First-principles data

Compound & System & Method & Remark & Result \\
\hline
sapphire (aluminium oxide) & Bi-for-Al substitution, charge +2, atom: Al with 6 O at 1.81 to 2.08 Å, 2.9 Å from the defect & r²SCAN ΔSCF & such values missed their lab check, which had only other elements & Al 2p XPS chemical shift relative to the defect-free host 1.10 eV; Al 2p initial-state CLS vs. defect-free bulk 1.13 eV; core-hole screening component of the aluminum 2p XPS chemical shift vs. the defect-free crystal -0.03 eV \\
w-aluminum nitride & N self-interstitial complexed with Al-site Si (N_i–Si_Al), charge 0, atom: Al with 5 N at 1.91 to 2.05 Å, 2.0 Å from the defect & PBEsol ΔSCF on r²SCAN geometries & such values missed their lab check, which had only other elements & Al 2p XPS chemical shift relative to the defect-free host 0.13 eV \\